formula & case & theory & remark & activation energy E$_a$ with respect to the adsorbed reactant state [eV] & relative TS energy (separated reactants = 0) [eV] & reverse barrier height measured from the adsorbed product state [eV] \\
\hline
amorphous SiO$_2$ with a surface OH density of 4.1 nm⁻² & etch step (*O)2Si(OH)2 + H2O(g) + H2O(g) → (*O)Si(OH)3 + *OH + H2O(g) (H2O breaking the Si-O back bond, with a second H2O as the proton's relay; once the site has reacted with 1 H2O), at the Si that starts bonded to O at 1.62, O at 1.63, O at 1.63 and O at 1.64 Å, whose 1.63 Å bond breaks, 1.45 nm² cell & r²SCAN+rVV10 & this method missed its lab check on barriers; a higher saddle may lie on the way; one patch of a glass that a learned potential made; one site of one small amorphous model; the surface is metastable, as it has a lower form & 1.17 & -0.25 & 0.77 \\